First-principles data

crystal	symmetry	system	theory	remark	result
HfSiO4	F-43m	-	PBE	doubtful	hole effective mass (harmonic mean over directions) 2.003 m0
TaMo$_{2}$	No. 139	with the lattice vectors of WMo$_{2}$	PBE	-	density of states N(E) averaged over approximately E$_{F}$ ± 0.2 eV 0.420 states/eV per atom; Drude plasma energy ħω_p averaged over directions 7.252 eV; free-carrier plasma energy in the ab plane 7.442 eV; ħω_p,c 6.856 eV; orientation-averaged ρλ product 8.606 10⁻¹⁶ Ω m²; (ρλ)_ab 8.258 10⁻¹⁶ Ω m²
Li$_{4}$NbNi$_{3}$O$_{8}$	No. 166	-	r²SCAN	-	highest spin moment of any atom 1.440 Bohr magnetons
TaWCN	No. 156	-	r2SCAN+rVV10	doubtful	average Fermi velocity 4.501 10⁵ m/s
Pb$_{2}$SnTiO$_{6}$	No. 225	-	r²SCAN	-	hole effective mass (harmonic mean over directions) 0.556 m0
Zr3SiO8	P-43m	+3.6% uniaxial strain along [110], other dimensions held	PBEsol	-	effective mass of electrons 2.60 m0
BaCuSnO4	I4mm	at 8 GPa	PET-OMAD-S (machine-learned potential)	-	atomic volume 12.7 Å3/atom
LaY$_{2}$TiO$_{6}$	No. 156	-	MACE-MPA-0 (machine-learned potential)	-	ΔH$_{f}$ -3.33 eV atom⁻¹